Relaxed structures from a DFT study of a Si vacancy near the interface of SiO2 on the polar faces of 4H-SiC (model 4)

They can include metastable forms and reference structures, such as a clean host or a free molecule. Learned potentials proposed many of the starting structures, and made any amorphous part.

A periodic cell (C184H16O124Si235, charge +1, net moment 1 μB), relaxed in HSE06:
559
Lattice="10.6704 11.089 0 -11.524 11.089 0 -0.2095 -0.4619 25.8273" pbc="T T T"
C -0.867 9.219 0.579
C -1.293 20.303 0.566
C 0.776 3.345 0.735
C -2.195 4.139 0.661
C -3.912 9.97 0.681
C 7.194 9.969 0.677
C -9.867 11.49 0.734
C 9.33 12.222 0.729
C -4.805 13.017 0.708
C 6.301 13.018 0.704
C -2.629 15.216 0.67
C 2.95 5.56 0.826
C -0.017 6.302 0.807
C -3.038 7.04 0.811
C -6.018 7.742 0.846
C -8.901 8.567 0.779
C 2.203 8.582 0.83
C -6.908 10.674 0.766
C 4.201 10.675 0.794
C 1.24 11.484 0.765
C -1.765 12.218 0.758
C 0.346 14.414 0.75
C -5.593 15.817 0.829
C 5.508 15.81 0.822
C 2.53 16.622 0.801
C -0.456 17.369 0.785
C -3.466 18.125 0.812
C 5.075 7.758 0.885
C -7.746 13.679 0.856
C 3.355 13.657 0.876
Si -1.317 7.531 1.336
Si -2.17 10.462 1.273
Si 8.941 10.465 1.255
Si -5.198 11.248 1.27
Si 5.916 11.253 1.26
Si -3.063 13.467 1.317
Si 8.046 13.477 1.301
Si 1.267 17.883 1.325
Si -1.739 18.612 1.325
Si 0.392 20.84 1.325
Si 0.368 1.62 1.36
Si 2.489 3.836 1.383
Si -0.486 4.587 1.362
Si -3.458 5.314 1.389
Si 4.655 6.018 1.393
Si 1.697 6.819 1.377
Si -4.317 8.248 1.396
Si 6.788 8.249 1.398
Si 0.811 9.753 1.352
Si -8.164 11.942 1.395
Si 2.941 11.925 1.429
Si -0.055 12.692 1.398
Si 2.062 14.908 1.381
Si -0.919 15.659 1.367
Si -3.886 16.399 1.395
Si 4.229 17.1 1.378
Si -7.246 8.979 1.535
Si -6.068 14.157 1.539
Si 5.035 14.154 1.534
Si 3.857 9.001 1.586
C 0.384 1.613 3.247
C -1.328 7.532 3.24
C 0.794 9.73 3.25
C -2.183 10.464 3.197
C 8.941 10.47 3.182
C -5.166 11.226 3.207
C 5.973 11.234 3.208
C -3.039 13.441 3.23
C 8.074 13.455 3.213
C 1.248 17.88 3.237
C -1.743 18.615 3.233
C 0.385 20.82 3.228
C 2.503 3.84 3.282
C -0.476 4.578 3.255
C -3.463 5.3 3.277
C 4.667 6.036 3.292
C 1.682 6.841 3.296
C -4.315 8.263 3.279
C 6.795 8.269 3.282
C 2.956 11.924 3.345
C -8.158 11.95 3.283
C -0.03 12.664 3.298
C 2.075 14.898 3.277
C -0.906 15.639 3.26
C -3.887 16.389 3.282
C 4.239 17.109 3.279
C -7.278 8.994 3.367
C 3.83 9.033 3.446
C -6.035 14.162 3.371
C 5.067 14.151 3.367
Si 7.246 9.993 3.839
Si 9.349 12.204 3.84
Si 0.798 3.341 3.883
Si -2.174 4.078 3.88
Si 2.942 5.571 3.897
Si -0.044 6.312 3.874
Si -3.032 7.031 3.885
Si -6.005 7.747 3.925
Si 5.107 7.753 3.928
Si -0.921 9.243 3.872
Si -3.893 9.992 3.86
Si -6.859 10.737 3.905
Si 4.31 10.767 3.917
Si -9.867 11.46 3.876
Si -1.765 12.188 3.861
Si -4.734 12.928 3.898
Si 6.394 12.946 3.876
Si -7.755 13.679 3.925
Si 3.346 13.67 3.92
Si 0.372 14.4 3.895
Si -2.608 15.15 3.889
Si -5.587 15.898 3.927
Si 5.51 15.894 3.919
Si 2.516 16.631 3.875
Si -0.465 17.375 3.86
Si -3.444 18.117 3.881
Si 1.661 19.59 3.895
Si -1.318 20.33 3.854
Si 2.075 8.564 3.972
Si 1.243 11.407 3.95
C 7.236 10.004 5.735
C 9.349 12.2 5.739
C -1.326 20.332 5.746
C 0.798 3.337 5.764
C -2.181 4.061 5.766
C 2.927 5.607 5.777
C -0.058 6.298 5.76
C -3.049 7.018 5.771
C -6.023 7.753 5.795
C 5.067 7.801 5.793
C -0.942 9.238 5.759
C -3.905 9.988 5.757
C -6.872 10.734 5.785
C -9.867 11.461 5.762
C -1.771 12.184 5.755
C -4.742 12.935 5.784
C 6.392 12.927 5.76
C 3.361 13.617 5.783
C -7.746 13.692 5.795
C 0.383 14.355 5.774
C -2.61 15.142 5.773
C -5.596 15.91 5.797
C 5.502 15.881 5.79
C 2.511 16.61 5.759
C -0.472 17.355 5.751
C -3.461 18.115 5.768
C 1.652 19.587 5.773
C 2.044 8.692 5.882
C 1.293 11.283 5.87
Si 2.073 2.105 6.402
Si -0.901 2.834 6.401
Si -3.878 3.575 6.413
Si 4.208 4.34 6.403
Si 1.221 5.067 6.388
Si -1.765 5.79 6.395
Si -4.753 6.522 6.416
Si 3.335 7.351 6.425
Si 0.333 8.026 6.415
Si -2.641 8.748 6.395
Si -5.603 9.49 6.413
Si 5.586 9.481 6.391
Si -8.583 10.23 6.397
Si -0.511 10.941 6.411
Si -11.57 10.969 6.385
Si -3.474 11.698 6.415
Si 7.668 11.711 6.402
Si -6.453 12.453 6.421
Si 4.702 12.453 6.368
Si 1.66 13.1 6.423
Si -1.338 13.898 6.408
Si -4.315 14.659 6.42
Si 3.794 15.38 6.398
Si 0.804 16.105 6.384
Si -2.182 16.866 6.392
Si -5.166 17.627 6.421
Si 2.935 18.346 6.398
Si -0.052 19.087 6.391
Si -3.022 19.833 6.388
C 2.087 10.109 6.548
C 2.406 10.2 8.078
C 4.638 12.404 8.244
C -0.058 -0.116 8.275
C 2.07 2.106 8.283
C -0.914 2.822 8.3
C -3.896 3.553 8.301
C 4.213 4.31 8.275
C 1.216 5.05 8.267
C -1.782 5.773 8.282
C -4.771 6.515 8.296
C 6.332 6.531 8.293
C -7.743 7.256 8.28
C 3.348 7.273 8.29
C 0.328 7.998 8.293
C -2.643 8.743 8.285
C 8.47 8.751 8.273
C -5.607 9.485 8.31
C 5.485 9.502 8.258
C -8.589 10.228 8.285
C -0.523 10.966 8.289
C -3.485 11.699 8.309
C 7.634 11.7 8.289
C -6.457 12.439 8.311
C 1.637 13.179 8.287
C -1.347 13.905 8.307
C -4.32 14.656 8.312
C 3.786 15.377 8.266
C 0.793 16.125 8.262
C -2.198 16.869 8.278
C -0.066 19.094 8.28
Si 4.151 10.691 8.84
Si -1.338 1.097 8.937
Si 0.79 3.336 8.919
Si -2.187 4.054 8.936
Si -5.187 4.785 8.911
Si 2.927 5.53 8.882
Si -0.075 6.262 8.892
Si -3.068 7.011 8.896
Si -6.045 7.76 8.923
Si 5.048 7.762 8.909
Si -9.018 8.498 8.894
Si 2.044 8.495 8.87
Si -0.944 9.247 8.908
Si -3.903 9.979 8.944
Si 7.209 9.988 8.923
Si -6.889 10.712 8.943
Si -9.868 11.471 8.892
Si 1.193 11.455 8.867
Si -1.792 12.184 8.948
Si -4.755 12.933 8.947
Si 6.351 12.918 8.921
Si -7.742 13.675 8.899
Si 3.349 13.658 8.876
Si 0.358 14.417 8.916
Si -2.611 15.148 8.938
Si -5.612 15.883 8.914
Si 2.503 16.61 8.878
Si -0.485 17.355 8.884
Si -3.482 18.105 8.891
Si -1.344 20.342 8.893
C 2.93 5.514 10.741
C 2.066 8.502 10.744
C 1.226 11.467 10.734
C 3.363 13.652 10.741
C 2.507 16.595 10.739
C -1.357 1.089 10.837
C 0.784 3.341 10.811
C -2.185 4.058 10.835
C -5.195 4.779 10.787
C -0.065 6.264 10.758
C -3.073 7.009 10.76
C -6.05 7.762 10.813
C 5.05 7.771 10.795
C -9.021 8.493 10.767
C -0.931 9.253 10.777
C -3.9 9.98 10.843
C 7.195 9.978 10.816
C -6.892 10.704 10.846
C 4.176 10.692 10.769
C -9.868 11.482 10.758
C -1.79 12.178 10.848
C -4.752 12.934 10.841
C 6.338 12.924 10.812
C -7.739 13.667 10.765
C 0.359 14.424 10.806
C -2.607 15.152 10.838
C -5.62 15.877 10.791
C -0.482 17.354 10.752
C -3.493 18.102 10.753
C -1.347 20.345 10.765
Si 1.655 6.749 11.337
Si -1.35 7.508 11.326
Si 0.794 9.752 11.345
Si 1.235 17.834 11.346
Si -1.767 18.599 11.318
Si 0.361 1.606 11.406
Si 2.516 3.787 11.412
Si -3.494 5.284 11.412
Si -6.48 6.023 11.39
Si 4.617 6.028 11.384
Si -4.332 8.25 11.432
Si 6.768 8.25 11.417
Si -10.293 9.755 11.351
Si 5.899 11.2 11.439
Si -8.164 11.97 11.432
Si 2.925 11.96 11.402
Si -0.069 12.69 11.396
Si -6.062 14.149 11.444
Si 5.034 14.142 11.428
Si 2.093 14.868 11.398
Si -3.917 16.377 11.411
Si -2.624 2.339 11.478
Si -0.48 4.579 11.496
Si -7.345 8.975 11.483
Si 3.743 8.975 11.454
Si -2.197 10.444 11.525
Si 8.904 10.444 11.508
Si -5.181 11.209 11.484
Si -3.048 13.435 11.493
Si -0.902 15.669 11.493
C -1.355 7.507 13.139
C -1.776 18.596 13.13
C 4.595 6.032 13.25
C 1.694 6.695 13.175
C -10.253 9.804 13.189
C 0.841 9.803 13.182
C 1.272 17.778 13.184
C 0.342 1.611 13.258
C 2.634 3.662 13.31
C -3.534 5.27 13.29
C -6.501 6.025 13.256
C -4.325 8.242 13.319
C 6.774 8.242 13.302
C 5.904 11.204 13.342
C -8.127 12.128 13.347
C 2.971 12.119 13.319
C -0.081 12.696 13.251
C 4.873 14.093 13.341
C 2.212 14.742 13.295
C -3.958 16.363 13.289
C -2.644 2.353 13.397
C 3.725 8.975 13.425
C -5.182 11.211 13.38
C -3.064 13.448 13.411
C -6.224 14.101 13.357
C -0.45 4.607 13.492
C -7.37 8.973 13.453
C -2.184 10.41 13.544
C 8.911 10.41 13.527
C -0.872 15.696 13.49
Si -3.004 7.01 13.816
Si 1.239 11.508 13.847
C -7.752 13.665 13.771
C 3.347 13.654 13.751
Si -3.426 18.103 13.808
Si -5.289 4.768 13.879
Si 2.928 5.46 13.862
Si -0.001 6.48 13.919
Si -6.016 7.703 13.924
Si 5.081 7.709 13.908
Si 1.895 8.425 13.903
Si -0.751 9.102 13.927
Si 4.177 10.751 13.945
Si -9.861 11.512 13.859
Si 0.435 14.367 13.945
Si -5.714 15.865 13.881
Si 2.504 16.539 13.862
Si -0.425 17.566 13.919
Si 1.47 19.512 13.913
Si -1.177 20.19 13.923
Si -1.325 1.104 13.986
Si 0.856 3.281 13.954
Si -2.237 4.11 14.011
Si 7.122 9.937 14.04
Si -6.916 10.756 13.969
Si -1.746 12.194 13.993
Si 6.292 12.943 13.986
Si -4.799 12.951 14.005
Si -2.66 15.204 14.014
Si -3.971 9.935 14.064
H 3.328 13.66 14.842
H -7.77 13.681 14.862
C 0.385 8.014 15.128
C -0.048 19.1 15.129
O -2.662 6.968 15.423
O -3.088 18.071 15.416
O -5.452 4.886 15.504
O 2.799 5.436 15.492
O -5.738 7.488 15.535
O 5.354 7.505 15.521
O -10.04 11.532 15.503
O 1.075 11.533 15.492
O -5.882 15.993 15.505
O 2.376 16.5 15.491
O -1.052 1.206 15.616
O 0.874 3.012 15.594
O -2.492 4.345 15.633
O -6.865 10.668 15.609
O 4.227 10.664 15.585
O -1.462 12.296 15.62
O -4.606 13.009 15.632
O 6.477 12.995 15.616
O 0.462 14.099 15.585
O -2.917 15.449 15.634
O -4.358 9.855 15.686
O 6.734 9.865 15.662
Si 0.456 1.533 16.161
H 0.393 8.07 16.209
Si 0.049 12.621 16.157
H -0.044 19.157 16.21
Si -2.648 5.736 16.481
Si -5.501 6.189 16.488
Si 5.594 6.211 16.484
Si -3.075 16.842 16.478
Si -5.671 10.21 16.613
Si 5.42 10.207 16.592
Si 2.886 5.492 17.102
Si 2.457 16.564 17.101
Si -4.81 12.934 17.23
Si 6.278 12.927 17.217
O -4.066 6.007 17.273
O -4.494 17.121 17.268
O -1.327 5.737 17.398
O -6.808 6.247 17.448
O 4.289 6.272 17.445
O -1.757 16.837 17.4
O 1.43 6.083 17.525
O 1.004 17.165 17.518
O -5.292 11.445 17.567
O 5.793 11.439 17.552
O 5.085 13.95 17.561
O -6.004 13.955 17.571
O 0.549 1.452 17.748
O 4.837 9.196 17.739
O 0.15 12.539 17.744
O -6.255 9.201 17.761
O 3.199 4.112 17.887
O 2.76 15.184 17.891
Si -0.035 6.203 18.23
O -3.519 13.105 18.205
O 7.565 13.096 18.2
Si -0.458 17.293 18.228
O -0.357 7.76 18.562
Si -7.055 14.524 18.647
Si 4.039 14.516 18.644
O -0.772 18.851 18.558
O -0.59 10.381 19.121
O -1.019 21.466 19.127
Si 0.232 0.871 19.216
Si -0.181 11.961 19.211
Si -6.525 9.616 19.319
Si 4.574 9.603 19.301
O -7.587 10.824 19.499
O 3.518 10.815 19.49
O -7.773 13.375 19.477
O 3.336 13.365 19.484
O 0.034 5.245 19.554
Si -0.02 8.95 19.602
O -0.387 16.334 19.551
Si -0.444 20.037 19.605
O -9.515 8.997 19.749
O 1.58 8.995 19.738
O -6.127 15.4 19.671
O 4.964 15.4 19.662
O -1.004 1.752 19.799
O -1.411 12.853 19.791
Si 8.048 13.041 19.762
Si -3.029 13.05 19.764
O 5.968 9.943 19.988
O -5.138 9.971 20.011
O -9.942 12.039 20.109
O 1.166 12.029 20.11
O 2.237 6.458 20.239
O 4.018 8.345 20.165
O -7.076 8.354 20.181
Si -8.324 12.072 20.2
Si 2.784 12.059 20.2
O 1.817 17.548 20.237
O -3.189 3.363 20.367
O -3.601 14.46 20.371
Si -8.573 8.013 20.616
Si 2.521 8.013 20.608
O -3.582 11.847 20.715
O 7.485 11.841 20.714
Si 1.064 5.457 20.764
Si -5.075 14.98 20.844
Si 6.012 14.987 20.841
Si 0.644 16.544 20.76
O -2.837 9.291 20.96
O 8.263 9.293 20.962
O -0.52 8.5 21.076
Si -4.038 10.345 21.089
Si 7.048 10.331 21.081
O -0.951 19.576 21.074
O 1.776 4.159 21.425
O 1.355 15.244 21.421
O -5.709 13.694 21.587
O 5.372 13.716 21.601
O -2.51 6.77 21.745
O -2.947 17.852 21.743
O -4.533 5.156 21.848
Si -1.93 8.277 21.809
O -7.89 12.212 21.768
O 3.221 12.189 21.769
Si -2.361 19.358 21.806
O -4.958 16.228 21.864
O 0.375 6.191 22.034
O -0.045 17.273 22.032
O -8.954 8.206 22.196
O 2.144 8.213 22.189
Si -6.946 13.284 22.515
Si 4.145 13.273 22.524
O -4.553 10.077 22.61
O 6.52 10.052 22.598
Si -3.606 6.118 22.746
Si -4.029 17.194 22.755
Si 2.446 4.383 22.902
O -7.713 14.651 22.919
Si 2 15.461 22.909
Si 1.382 7.032 23.012
O 3.348 14.613 22.956
Si 0.957 18.113 23.018
O 2.594 5.962 23.302
O 2.17 17.039 23.304
O -4.458 7.388 23.379
O 6.638 7.372 23.393
O -1.875 8.581 23.415
O -2.312 19.661 23.412
Si 6.248 8.938 23.746
Si -4.848 8.953 23.743
O -2.873 5.186 23.898
O -6.326 12.681 23.896
O 4.787 12.666 23.895
O -3.285 16.265 23.903
O -6.451 9.042 23.98
O 4.647 9.023 24.011
O 0.97 1.431 24.143
O -0.953 3.302 24.117
O 1.526 3.905 24.115
O -11.098 10.062 24.099
O 0.002 10.075 24.126
O -3.866 13.649 24.081
O 7.248 13.651 24.081
O -1.396 14.34 24.132
O 1.05 15.013 24.113
O 0.363 7.488 24.185
O 2.563 10.745 24.201
O -8.546 10.757 24.174
O 0.585 12.523 24.16
O -0.078 18.559 24.181
Si -0.7 8.689 24.533
Si -1.129 19.77 24.522
Si -2.431 3.756 24.592
Si -2.865 14.828 24.6
Si 0.487 2.86 24.714
Si -10.044 11.102 24.705
Si 1.068 11.101 24.732
Si 0.054 13.936 24.727
Si -7.625 9.635 24.903
Si 3.48 9.624 24.933
Si -5.254 13.388 24.882
Si 5.856 13.385 24.874
O -4.055 9.458 25.069
O 7.046 9.461 25.064
O -8.634 8.343 25.239
O 2.472 8.34 25.291
O -5.775 14.943 25.258
O 5.324 14.934 25.25
H -0.198 5.838 25.541
H -3.282 6.573 25.548
H -1.945 11.775 25.487
H 9.135 11.775 25.458
H 2.349 16.165 25.538
H -0.666 16.891 25.518
H -3.714 17.655 25.549
H 2.748 5.126 25.562
H -6.291 7.291 25.582
H 4.777 7.326 25.623
H -7.89 13.231 25.591
H 3.208 13.174 25.61
